Simulation summary

## wurtzite aluminum monophosphide, P = 8 GPa
LDA results
computed E_g^dir: 2.603 eV
experiment: AlP (F-43m) at ambient pressure: smallest direct gap = 3.6 eV (298 K, at zone centre)